{"compound": "Al", "space_group": "Fm-3m, cubic", "system": "substitutional Mg (Al site) at the 1/2⟨110⟩ dislocation of 60° character, Burgers vector 1/2⟨110⟩, line along ⟨110⟩, glide plane (111), one defect per 8.5 Å of line", "method": "PBEsol", "shortest interatomic distance to Mg at the core [Å]": 2.8, "Löwdin charge on Mg at the dislocation core [e]": 1.46, "distance r from the core center, most stable site [Å]": 2.8, "Voronoi excess volume of its most favourable core site before segregation [%]": 8.2}